DFT results

Calculations on a C atom (in C2H7OSi; bonded to 3 H and Si; one of 2 alike) of the adsorbed product of the step O-SiMe2(NMe2)* + H2O → O-SiMe2(OH)* + HNMe2 (earlier: SiMe2(NMe2)2 binds at O-H and loses NMe2 as HNMe2) on amorphous SiO2 with 4.1 OH per nm² (coverage 0.69 per nm²) with PBEsol ΔSCF on r2SCAN+rVV10 geometries (remark: its lab check passed, but had no case like this; one small patch, and a learned potential made the glass; the surface is metastable, as it has a lower form; the product may have lower forms) yield a core-level C 1s binding energy (from the vacuum level of the adsorbate-free surface, calibrated to one measured line) of 289.97 eV.